{"compound": "Fe5Ni6Rh", "space_group": "Cmmm", "method": "r2SCAN", "maximum ρλ over the transport axes [×10⁻¹⁶ Ω m²]": 10.3, "current spin polarization [%]": 56}